According to r2SCAN+D3(BJ), Li2ReCl6 [R-3, No. 148] (remark: doubtful) has a me* of 2.51 m_e.

According to PET-OMat-S (machine-learned potential), BaAuAgGe2 [I-4m2, No. 119] has a V/N of 23.6 Å³/atom.